Relaxed structures from a DFT study of these cases:
- an O vacancy with added H near the interface of amorphous HfO2 on amorphous Al2O3
- an O vacancy near the interface of amorphous HfO2 on amorphous Al2O3

They can include metastable forms and reference structures, such as a clean host or a free molecule. Learned potentials proposed many of the starting structures, and made any amorphous part.

A periodic cell (Al52HHf40O157, charge +2, net moment 1 μB), relaxed in r2SCAN:
250
Lattice="11 0 0 0 11 0 0 0 23.3476" pbc="T T T"
Al 3.319 7.155 0.002
O 0.779 4.503 0.153
Hf 0.077 6.544 0.237
Hf 1.212 9.486 0.341
Hf 4.719 2.286 0.447
O 2.442 0.153 0.548
O 9.696 3.068 0.513
O 3.78 5.454 0.524
O 7.142 7.24 0.647
Hf 8.195 1.832 0.807
Hf 4.539 9.979 0.974
Hf 8.095 8.928 1.083
O 1.772 7.588 1.156
O 10.088 8.23 1.159
O 4.439 7.829 1.313
O 8.62 10.971 1.472
O 7.506 4.961 1.595
O 1.009 1.928 1.677
Hf 5.383 5.826 1.837
O 6.34 9.815 1.806
O 5.09 3.764 1.947
O 4.432 1.16 2.024
O 10.21 5.645 2.022
Hf 0.091 3.757 2.147
O 0.941 9.817 2.372
O 7.093 1.766 2.628
O 3.492 9.941 2.679
Hf 2.366 0.714 2.756
O 1.674 4.393 3.028
Hf 2.92 8.008 3.058
Hf 10.701 8.291 3.155
O 8.464 9.019 3.173
Hf 8.457 5.26 3.324
O 3.943 6.3 3.33
Hf 7.406 10.886 3.352
O 9.561 3.481 3.543
O 6.623 6.466 3.507
Hf 5.287 2.642 3.654
O 1.229 7.131 3.687
O 3.474 1.838 4.137
O 9.444 6.951 4.213
O 7.095 3.982 4.346
O 1.243 0.878 4.424
O 8.97 0.566 4.493
O 4.493 4.239 4.59
Hf 2.576 5.199 4.574
Hf 7.479 7.939 4.739
O 6.407 9.771 4.771
Hf 8.388 2.517 5.045
O 3.204 8.507 4.974
O 10.793 9.149 4.975
O 6.446 1.586 5.158
Hf 10.764 0.109 5.455
O 1.878 3.554 5.573
Hf 5.702 5.576 5.582
O 7.745 6.056 5.779
O 5.755 7.599 5.854
Hf 4.63 9.292 6.013
O 4.154 0.263 6.08
Hf 2.621 1.668 6.077
O 1.299 6.084 6.052
Hf 10.467 7.188 6.132
O 10.29 2.102 6.203
O 10.026 5.103 6.174
O 8.615 8.575 6.259
O 3.801 5.857 6.47
O 1.423 0.053 6.812
O 4.302 2.804 6.937
O 8.106 3.185 6.92
Hf 0.627 4.163 7.02
Hf 5.65 1.25 7.14
O 0.858 8.22 7.351
O 9.907 10.647 7.413
O 7.736 0.836 7.482
O 6.246 5.023 7.485
Hf 8.354 5.108 7.492
Hf 2.55 6.984 7.615
Hf 7.914 9.854 7.563
O 5.869 10.143 7.699
O 3.672 8.737 7.838
O 1.588 2.472 7.864
O 9.521 6.86 7.951
Hf 9.419 1.815 8.076
Hf 0.667 9.999 8.321
O 1.47 5.4 8.419
O 10.04 3.864 8.472
Hf 4.828 4.042 8.524
O 3.833 0.839 8.684
O 5.958 2.357 8.858
O 4.099 5.951 9.281
O 0.01 0.857 9.393
O 8.389 9.3 9.368
Hf 4.298 9.995 9.398
Hf 2.216 1.711 9.634
O 3.198 3.554 9.692
O 8.136 5.43 9.674
O 2.122 10.39 9.755
Hf 9.495 7.455 9.867
O -0.001 8.746 9.911
O 8.876 2.191 10.023
O 2.256 7.38 9.986
O 5.785 8.499 10.011
Hf 2.213 5.273 10.269
O 5.859 0.03 10.433
Hf 9.674 4.028 10.539
O 0.836 3.819 10.605
O 5.707 4.074 10.557
Hf 5.624 2.006 10.878
Hf 4.481 7.212 10.852
Al 6.974 5.132 11.039
O 10.473 6.053 10.991
Hf 7.231 9.661 11.054
O 3.663 9.051 11.249
Hf 10.2 0.894 11.308
O 3.756 1.601 11.325
Hf 1.549 9.009 11.304
O 8.382 7.892 11.469
O 1.309 1.488 11.663
O 8.267 0.294 11.8
O 6.19 6.481 11.901
O 8.221 4.422 12.04
O 3.184 5.99 12.025
O 10.205 2.771 12.135
O 10.964 10.148 12.08
Al 0.919 3.232 12.292
O 6.456 2.076 12.746
Al 2.765 1.231 12.789
Al 10.669 6.305 12.751
O 0.99 7.552 12.785
Al 7.486 7.321 12.927
O 6.814 9.08 12.965
O 0.694 4.884 13.138
O 2.146 10.384 13.176
Al 8.127 1.331 13.353
O 2.256 2.949 13.473
Al 2.463 6.76 13.457
O 9.033 6.37 13.561
O 4.222 0.592 13.736
O 9.877 0.772 13.681
H 5.561 5.313 13.828
Al 0.334 10.621 13.83
Al 8.19 4.527 13.917
O 3.642 8.054 13.874
Al 5.642 1.475 14.214
Al 3.63 9.893 14.17
O 8.649 2.828 14.302
O 4.777 5.54 14.398
O 7.05 0.417 14.541
Al 6.866 9.643 14.647
Al 1.646 4.219 14.701
O 6.77 7.257 14.666
O 0.939 1.114 14.914
Al 10.271 2.115 14.925
Al 4.961 7.411 14.936
O 2.113 5.997 15.01
O 10.882 9.597 15.205
O 5.205 9.391 15.259
O 0.023 3.734 15.394
O 5.258 2.597 15.531
Al 4.661 4.275 15.64
O 8.268 9.096 15.581
O 8.433 5.14 15.783
Al 8.258 7.189 15.805
O 3.026 10.412 15.765
O 2.949 3.886 16.027
Al 1.984 0.706 16.209
O 10.034 7.004 16.175
O 9.692 1.167 16.316
Al 10.299 5.126 16.437
Al 9.313 10.358 16.352
Al 0.089 8.39 16.498
O 4.307 7.112 16.563
Al 2.41 6.253 16.85
O 5.728 4.788 16.996
Al 4.344 10.142 16.994
O 1.663 7.898 17.178
Al 5.555 2.223 17.313
Al 7.543 4.652 17.287
O 0.842 5.447 17.284
O 7.264 2.795 17.399
O 7.356 7.043 17.389
O 5.319 0.537 17.506
O 2.494 1.627 17.544
Al 8.554 1.611 17.563
O 10.387 9.669 17.613
O 7.997 10.938 17.562
Al 5.622 7.463 17.738
Al 2.604 3.453 17.792
O 9.693 4.37 17.954
O 5.467 9.165 17.968
O 3.219 5.262 18.202
O 2.868 10.116 18.169
O 4.414 3.095 18.472
Al 4.939 4.933 18.627
Al 6.758 10.252 18.614
Al 2.091 8.654 18.718
O 1.208 3.509 18.91
Al 0.211 5.006 18.986
O 7.636 5.08 19.03
O 9.18 2.011 19.127
O 5.425 6.568 19.201
Al 7.976 6.956 19.243
Al 10.69 10.36 19.233
Al 2.697 0.507 19.273
O 7.58 8.851 19.427
O 0.858 0.649 19.452
O 9.695 6.926 19.479
Al 8.856 3.816 19.557
O 0.676 8.99 19.71
O 1.092 6.254 19.94
O 3.089 7.908 19.915
O 6.707 0.413 20.06
Al 0.962 2.31 20.184
O 2.731 1.975 20.264
O 5.354 4.429 20.343
O 9.457 10.753 20.393
Al 8.272 1.256 20.519
Al 3.962 3.18 20.45
O 10.318 4.172 20.529
Al 10.973 7.542 20.46
O 3.806 10.63 20.5
Al 2.687 6.276 20.726
O 7.843 3.025 20.821
Al 5.767 6.108 21.038
O 7.31 6.99 21.011
O 2.965 4.506 21.128
Al 4.005 8.864 21.136
Al 7.274 8.74 21.164
Al 5.308 0.29 21.257
O 5.089 2.22 21.423
O 5.682 9.376 21.531
Al 6.417 3.478 21.656
O 4.342 6.967 21.708
O 0.502 2.387 21.912
Al 9.557 10.621 22.145
O 0.066 8.072 22.17
O 8.493 1.011 22.301
Al 10.407 3.856 22.351
O 6.438 5.094 22.428
O 1.958 6.344 22.399
O 8.394 9.305 22.43
O 9.476 5.522 22.711
O 3.128 8.967 22.762
Al 2.525 4.565 22.906
O 0.099 10.941 22.891
O 5.187 0.387 23.038
O 2.855 2.793 23.225
Al 1.375 1.543 23.288
O 6.648 2.718 23.301
Al 7.82 5.723 23.343

A periodic cell (Al52HHf40O157, charge +3), relaxed in r2SCAN:
250
Lattice="11 0 0 0 11 0 0 0 23.3476" pbc="T T T"
Al 3.332 7.187 0.016
O 6.657 2.752 0.065
O 0.788 4.534 0.125
Al 7.913 5.744 0.155
Hf 0.117 6.576 0.213
Hf 4.698 2.306 0.445
Hf 1.214 9.514 0.383
O 9.705 3.104 0.501
O 3.792 5.467 0.502
O 2.436 0.186 0.591
O 7.241 7.279 0.726
Hf 8.227 1.848 0.852
Hf 4.563 10 0.988
O 10.179 8.315 1.135
Hf 8.165 8.979 1.097
O 1.802 7.593 1.151
O 4.463 7.85 1.317
O 8.671 0.002 1.53
O 0.994 1.956 1.688
O 7.546 4.955 1.698
Hf 5.39 5.816 1.836
O 6.38 9.854 1.781
O 4.457 1.182 2.038
O 5.083 3.78 1.958
O 10.26 5.746 2.044
Hf 0.095 3.803 2.126
O 1.005 9.769 2.427
O 7.146 1.787 2.69
O 3.54 9.963 2.707
Hf 2.371 0.72 2.762
O 1.694 4.385 3
Hf 2.946 8.029 3.053
Hf 10.738 8.175 3.147
O 8.469 8.994 3.18
O 3.956 6.304 3.314
Hf 8.45 5.252 3.439
Hf 7.396 10.878 3.364
O 9.574 3.491 3.548
O 6.6 6.458 3.547
Hf 5.284 2.643 3.655
O 1.293 7.065 3.681
O 3.467 1.842 4.135
O 9.457 6.942 4.252
O 1.243 0.854 4.433
O 7.079 3.959 4.38
O 8.969 0.511 4.505
Hf 2.565 5.219 4.542
O 4.484 4.247 4.572
Hf 7.474 7.939 4.742
O 6.395 9.745 4.77
Hf 8.39 2.468 5.012
O 3.206 8.466 4.985
O 10.819 9.072 4.971
O 6.437 1.545 5.153
Hf 10.766 0.036 5.437
O 1.871 3.553 5.539
Hf 5.693 5.569 5.564
O 7.756 6.007 5.746
O 5.77 7.585 5.896
Hf 2.596 1.647 6.049
Hf 4.622 9.271 6.017
O 4.13 0.239 6.063
O 1.295 6.079 6.058
O 10.269 2.05 6.176
O 10.02 5.099 6.183
Hf 10.445 7.188 6.175
O 8.604 8.541 6.284
O 3.806 5.803 6.496
O 1.401 0.018 6.819
O 4.286 2.794 6.889
O 8.104 3.151 6.893
Hf 0.645 4.161 6.985
Hf 5.624 1.232 7.117
O 0.828 8.179 7.394
O 9.88 10.605 7.388
O 7.709 0.803 7.495
O 6.26 5.029 7.494
Hf 8.338 5.071 7.468
Hf 2.554 6.949 7.63
Hf 7.886 9.822 7.584
O 5.844 10.13 7.695
O 1.564 2.453 7.821
O 3.654 8.715 7.84
Hf 9.408 1.754 8.028
O 9.45 6.823 7.999
Hf 0.645 9.969 8.33
O 10.041 3.83 8.426
O 1.474 5.362 8.421
Hf 4.776 4.052 8.45
O 3.816 0.838 8.647
O 5.916 2.368 8.824
O 4.052 5.933 9.23
O 10.932 0.806 9.376
O 8.383 9.306 9.403
Hf 4.264 10.001 9.377
Hf 2.154 1.68 9.592
O 3.218 3.512 9.695
O 2.101 10.38 9.735
O 8.163 5.336 9.819
Hf 9.492 7.464 9.897
O 0.002 8.714 9.938
O 8.845 2.201 9.989
O 2.259 7.343 10.001
O 5.78 8.498 9.977
Hf 2.195 5.224 10.287
O 5.821 0.031 10.432
O 0.832 3.661 10.442
Hf 9.715 3.987 10.399
O 5.681 4.073 10.539
Hf 5.48 2.001 10.792
Hf 4.447 7.205 10.796
O 10.55 6.003 10.891
Al 6.892 5.148 11.072
Hf 7.167 9.633 11.059
O 3.637 1.5 11.241
O 3.658 9.043 11.222
Hf 10.116 0.838 11.297
Hf 1.56 8.968 11.345
O 8.403 7.892 11.53
O 1.199 1.387 11.606
O 8.156 0.313 11.768
O 6.186 6.531 11.886
O 3.284 5.924 11.967
O 10.133 2.795 12.105
Al 0.894 3.119 12.14
O 10.911 10.102 12.082
O 7.833 4.333 12.392
H 7.276 3.515 12.554
Al 10.837 6.284 12.634
Al 2.685 1.159 12.72
O 6.361 2.186 12.71
O 1.163 7.464 12.756
O 0.772 4.794 12.877
Al 7.448 7.334 12.952
O 6.782 9.092 13.002
O 2.111 10.351 13.164
Al 7.997 1.274 13.339
O 2.221 2.882 13.308
O 9.229 6.195 13.429
Al 2.736 6.591 13.521
O 9.726 0.693 13.645
O 4.177 0.647 13.668
Al 0.273 10.587 13.823
O 3.614 8.106 13.933
Al 8.843 4.495 14.065
Al 5.495 1.643 14.22
Al 3.577 9.951 14.231
O 8.528 2.748 14.295
O 6.873 0.504 14.533
Al 1.424 4.118 14.495
O 4.448 5.695 14.51
O 6.785 7.195 14.681
Al 6.773 9.733 14.665
O 0.823 1.091 14.762
Al 10.168 2.023 14.839
O 1.905 5.84 14.935
O 10.585 3.981 15.013
Al 4.928 7.388 14.97
O 10.774 9.58 15.188
O 5.15 9.427 15.315
O 5.01 2.774 15.566
O 8.173 9.155 15.589
O 8.412 5.23 15.708
O 1.907 3.073 15.846
Al 4.643 4.592 15.848
O 3.047 10.734 15.757
Al 8.154 7.298 15.921
Al 2.136 1.259 15.963
O 9.953 7.084 16.241
O 9.709 1.183 16.319
Al 9.304 10.369 16.346
Al 10.264 5.263 16.413
Al 0.064 8.45 16.513
O 4.216 7.231 16.63
Al 2.352 6.26 16.655
O 5.959 4.941 16.967
Al 4.324 10.184 16.992
O 7.266 2.729 17.14
O 3.333 4.794 17.108
O 1.628 7.879 17.14
Al 7.707 4.5 17.177
Al 5.519 2.242 17.281
O 0.823 5.412 17.278
O 5.375 0.542 17.521
Al 8.526 1.599 17.53
Al 2.233 3.43 17.542
O 7.336 7.188 17.536
O 7.995 10.944 17.544
O 2.704 1.662 17.622
O 10.359 9.694 17.629
Al 5.503 7.449 17.841
O 9.586 4.427 17.865
O 5.46 9.178 18.037
O 2.921 10.093 18.164
O 4.832 3.174 18.643
Al 6.707 10.356 18.6
Al 2.123 8.659 18.682
Al 5.688 4.769 18.795
O 1.143 3.554 18.923
O 7.486 4.833 18.948
Al 0.158 5.079 19.02
O 9.05 2.086 19.105
Al 2.783 0.567 19.184
O 5.23 6.432 19.223
Al 8.078 7.298 19.212
Al 10.746 10.429 19.221
O 0.934 0.7 19.422
O 9.755 6.907 19.437
O 7.682 9.053 19.486
Al 8.822 3.823 19.604
O 0.698 9.02 19.667
O 1.189 6.298 19.865
O 3.114 7.964 19.93
O 6.709 0.494 20.081
O 2.838 2.043 20.223
Al 1.094 2.319 20.196
Al 4.096 3.238 20.398
Al 0.045 7.571 20.43
O 9.54 10.881 20.402
O 10.274 4.315 20.502
O 3.838 10.694 20.49
Al 8.273 1.302 20.567
O 5.514 4.476 20.58
Al 2.765 6.346 20.751
O 7.275 7.073 20.861
O 7.96 3.089 21.004
O 3.042 4.567 21.06
Al 4 8.958 21.149
Al 5.782 6.165 21.162
Al 7.271 8.825 21.194
Al 5.313 0.377 21.274
O 5.137 2.278 21.5
O 5.686 9.429 21.565
Al 6.496 3.548 21.812
O 4.359 7.041 21.754
O 0.502 2.44 21.873
O 0.088 8.082 22.132
Al 9.59 10.66 22.142
Al 10.388 3.899 22.326
O 8.461 0.991 22.352
O 1.978 6.366 22.379
O 8.449 9.32 22.421
O 6.514 5.21 22.586
O 9.496 5.562 22.733
O 3.121 9.013 22.78
Al 2.544 4.584 22.859
O 0.122 10.989 22.908
O 5.166 0.417 23.053
O 2.834 2.816 23.204
Al 1.355 1.574 23.296

A periodic cell (Al52HHf40O157, charge +3), relaxed in r2SCAN:
250
Lattice="11 0 0 0 11 0 0 0 23.3476" pbc="T T T"
Al 3.327 7.185 0.02
O 6.648 2.736 0.066
O 0.788 4.531 0.132
Al 7.915 5.732 0.17
Hf 0.109 6.572 0.229
Hf 1.213 9.517 0.383
Hf 4.693 2.287 0.451
O 9.699 3.097 0.499
O 3.785 5.465 0.505
O 2.432 0.186 0.585
O 7.238 7.269 0.729
Hf 8.223 1.839 0.853
Hf 4.554 9.993 0.997
O 1.798 7.599 1.149
O 10.168 8.312 1.138
Hf 8.152 8.974 1.094
O 4.459 7.846 1.321
O 8.668 10.998 1.528
O 0.99 1.955 1.685
O 7.529 4.945 1.707
Hf 5.38 5.809 1.846
O 6.374 9.851 1.782
O 4.446 1.169 2.042
O 5.067 3.772 1.96
O 10.231 5.72 2.034
Hf 0.078 3.797 2.139
O 0.982 9.799 2.416
O 7.128 1.783 2.683
O 3.517 9.957 2.705
Hf 2.357 0.723 2.767
O 1.671 4.391 3.013
Hf 2.932 8.023 3.063
Hf 10.715 8.232 3.159
O 8.462 9.005 3.18
O 3.935 6.299 3.319
Hf 8.441 5.257 3.444
Hf 7.391 10.882 3.366
O 6.584 6.464 3.542
O 9.558 3.491 3.557
Hf 5.273 2.645 3.664
O 1.259 7.096 3.68
O 3.455 1.849 4.14
O 9.444 6.956 4.244
O 1.227 0.882 4.433
O 7.063 3.968 4.381
O 8.95 0.535 4.516
O 4.467 4.241 4.591
Hf 2.548 5.215 4.561
Hf 7.453 7.944 4.743
O 6.378 9.759 4.766
Hf 8.365 2.487 5.036
O 3.185 8.488 4.989
O 10.799 9.116 4.973
O 6.419 1.563 5.168
Hf 10.748 0.078 5.444
O 1.85 3.564 5.567
Hf 5.672 5.578 5.575
O 7.731 6.027 5.752
O 5.752 7.602 5.891
Hf 4.608 9.288 6.017
O 4.128 0.26 6.068
Hf 2.591 1.667 6.063
O 1.259 6.085 6.054
O 10.252 2.087 6.199
O 9.988 5.1 6.177
Hf 10.423 7.191 6.157
O 8.589 8.566 6.268
O 3.769 5.868 6.449
O 1.395 0.045 6.816
O 4.275 2.815 6.947
O 8.062 3.166 6.909
Hf 0.597 4.167 7.009
Hf 5.611 1.251 7.143
O 0.817 8.202 7.375
O 9.867 10.627 7.382
O 7.697 0.827 7.513
O 6.212 5.032 7.493
Hf 8.312 5.082 7.495
Hf 2.527 6.968 7.598
Hf 7.877 9.848 7.57
O 5.833 10.136 7.704
O 1.54 2.466 7.839
O 3.643 8.717 7.844
O 9.444 6.849 7.965
Hf 9.388 1.803 8.06
Hf 0.619 9.993 8.312
O 1.455 5.394 8.421
O 9.983 3.867 8.456
Hf 4.798 4.04 8.538
O 3.793 0.822 8.634
O 5.915 2.354 8.878
O 4.039 5.942 9.27
O 10.915 0.819 9.381
O 8.363 9.329 9.389
Hf 4.263 9.994 9.381
Hf 2.175 1.695 9.585
O 3.162 3.546 9.711
O 8.098 5.376 9.728
O 2.089 10.383 9.733
Hf 9.459 7.48 9.855
O 10.975 8.742 9.914
O 8.834 2.209 10.026
O 5.776 8.468 10.015
O 2.231 7.355 10.063
Hf 2.147 5.255 10.284
O 5.807 0.009 10.427
O 0.758 3.742 10.468
Hf 9.621 4.023 10.512
O 5.682 4.068 10.598
Hf 4.447 7.195 10.832
Hf 5.571 1.986 10.881
O 10.494 6.059 10.89
Al 6.958 5.104 11.12
Hf 7.171 9.643 11.059
O 3.652 9.043 11.235
Hf 10.099 0.868 11.298
O 3.699 1.53 11.251
Hf 1.539 9.032 11.294
O 8.363 7.883 11.486
O 1.24 1.425 11.571
O 8.124 0.35 11.769
O 6.172 6.453 11.981
Al 0.891 3.158 12.128
O 3.248 5.955 12.056
O 10.896 10.141 12.07
O 10.171 2.747 12.169
O 8.219 4.454 12.168
Al 10.71 6.347 12.625
Al 2.692 1.201 12.703
O 6.319 2.164 12.788
O 1.01 7.559 12.772
O 0.708 4.878 12.895
Al 7.486 7.328 12.955
O 6.801 9.087 13
O 2.107 10.349 13.136
Al 7.959 1.329 13.345
O 2.236 2.959 13.266
Al 2.464 6.743 13.431
O 9.154 6.362 13.526
H 4.88 5.252 13.607
O 4.125 0.674 13.722
O 9.68 0.674 13.682
Al 0.254 10.6 13.811
Al 8.787 4.504 13.95
O 3.566 8.06 13.94
Al 3.547 9.956 14.218
Al 5.489 1.611 14.268
O 8.515 2.776 14.303
Al 1.438 4.134 14.475
O 4.722 5.536 14.518
O 6.873 0.49 14.57
O 0.84 1.113 14.706
O 6.77 7.222 14.685
Al 6.799 9.72 14.662
Al 10.157 2.043 14.813
O 2.051 5.826 14.906
Al 4.953 7.454 14.934
O 10.617 3.976 15.001
O 10.808 9.581 15.187
O 5.136 9.401 15.262
O 5.029 2.731 15.637
O 8.202 9.14 15.581
O 8.416 5.214 15.677
O 1.957 3.073 15.809
O 3.023 10.692 15.767
Al 2.137 1.25 15.937
Al 8.198 7.265 15.874
Al 4.678 4.499 15.972
O 9.996 7.06 16.232
O 9.75 1.192 16.318
Al 9.329 10.37 16.325
Al 10.271 5.231 16.374
O 4.271 7.099 16.545
Al 0.085 8.442 16.511
Al 2.376 6.237 16.653
O 5.995 4.926 17.016
Al 4.306 10.167 16.997
O 3.339 4.763 17.139
O 1.662 7.857 17.134
O 7.3 2.724 17.184
Al 7.749 4.505 17.184
O 0.847 5.37 17.236
Al 5.573 2.195 17.336
O 5.38 0.498 17.533
Al 8.572 1.591 17.538
Al 2.184 3.417 17.526
O 7.379 7.144 17.501
O 8.015 10.94 17.534
O 2.667 1.645 17.612
O 10.376 9.687 17.619
O 9.594 4.418 17.845
Al 5.549 7.383 17.787
O 5.47 9.12 17.958
O 2.922 10.073 18.176
Al 6.719 10.31 18.57
O 4.875 3.151 18.664
Al 2.122 8.638 18.693
Al 5.729 4.751 18.833
O 1.108 3.541 18.914
O 7.529 4.862 18.974
Al 0.139 5.084 19.01
O 9.089 2.069 19.12
Al 2.769 0.556 19.188
O 5.26 6.425 19.207
Al 8.078 7.223 19.204
Al 10.742 10.408 19.223
O 0.927 0.68 19.44
O 9.771 6.859 19.422
O 7.676 8.999 19.452
Al 8.831 3.801 19.622
O 0.691 8.993 19.663
O 1.199 6.285 19.846
O 3.121 7.948 19.931
O 6.713 0.462 20.059
O 2.829 2.044 20.205
Al 1.081 2.311 20.195
Al 4.093 3.228 20.402
Al 0.043 7.544 20.433
O 9.525 10.845 20.397
O 10.273 4.309 20.51
O 3.833 10.688 20.489
Al 8.269 1.276 20.561
O 5.51 4.476 20.597
Al 2.766 6.333 20.755
O 7.292 7.051 20.872
O 7.932 3.061 20.984
O 3.04 4.556 21.062
Al 4.003 8.947 21.149
Al 5.793 6.16 21.187
Al 7.28 8.808 21.171
Al 5.318 0.358 21.265
O 5.136 2.262 21.493
O 5.693 9.415 21.535
Al 6.49 3.533 21.82
O 4.362 7.032 21.757
O 0.503 2.437 21.875
O 0.072 8.062 22.129
Al 9.584 10.645 22.142
O 8.461 0.982 22.346
Al 10.395 3.898 22.337
O 1.974 6.362 22.377
O 8.437 9.31 22.417
O 6.52 5.194 22.596
O 9.495 5.554 22.735
O 3.124 9.009 22.777
Al 2.541 4.58 22.865
O 0.118 10.979 22.897
O 5.163 0.398 23.047
O 2.836 2.811 23.201
Al 1.355 1.574 23.296
